## PtCsH$_2$F$_8$ (space group P-1)
DFT (r2SCAN) results
energy separation to the next valence band of the same spin: 0.10 eV

## Pt$_4$NiCa$_2$Ge$_3$ (space group P-4m2)
DFT (r2SCAN) results
Fermi-level DOS including spin-orbit effects: 0.61 per eV per atom

## CuPdHf (space group P4/nmm)
DFT (r2SCAN) results
CIE L*: 72
a*: 2
CIELAB yellow-blue coordinate b*: -3
C* value in CIELAB color space: 4

## Al$_2$Cu$_2$Te$_3$Se (space group C2)
GW (G0W0@r²SCAN) results
quasiparticle renormalization factor Z at the VBM: 0.74
renormalisation factor Z at the conduction-band minimum: 0.79

## LiCeEuSe3 (space group Cmcm)
r²SCAN+rVV10 results
calculated smallest direct band-gap energy E$_g$,dir: 0.16 eV

## MgTiCu4Zn2 (space group P4/mmm)
DFT (r2SCAN) results
V/N: 13.4 Å³/atom

## W$_2$Ti$_2$C$_3$ (space group C2/m)
DFT (r2SCAN) results
ε″ (interband, 0.5 eV): 29
ε″ (interband, 0.75 eV): 24
ε″ (interband, 1 eV): 25
ε″ (interband, 1.25 eV): 27
ε″ (interband, 1.5 eV): 29
ε″ (interband, 2 eV): 22

## VNi3Pt3 (space group P63/m)
DFT (r2SCAN) results
V/N: 13.0 Å³/atom

## VKBr$_3$ (space group P6$_3$/mmc)
r²SCAN+U+rVV10 results
hole effective mass m$_h$* in the (001) plane: 6.9 mₑ
effective hole mass along the crystallographic c axis: 4.7 mₑ

## Ru$_3$Nb$_2$Ta (space group Pmma)
DFT (r2SCAN) results
remark: metallic, and in good metals electrons carry most of the heat
Pugh ratio (K/G): 2.74
speed of sound (longitudinal): 5.64 km s⁻¹
v$_t$: 2.79 km s⁻¹
average sound velocity: 3.14 km s⁻¹
Debye temperature θ$_D$: 372 K
amorphous limit of the lattice thermal conductivity: 0.99 W/(m K)

## Pd$_{12}$Ca$_2$P$_7$ (space group P-3)
DFT (r2SCAN) results
free-carrier plasma frequency: 2.56 eV
RMS Fermi velocity: 2.69 ×10⁵ m/s
electrical resistivity times electron MFP: 22.1 ×10⁻¹⁶ Ω m²
ħω_p,min: 2.31 eV
largest principal value of ω$_p$: 3.00 eV
ρλ along the most favorable axis: 17.2 ×10⁻¹⁶ Ω m²

## CrCs$_2$Br$_2$Cl$_2$ (space group Cmce)
r²SCAN+U+rVV10 results
V/N: 33.3 Å³/atom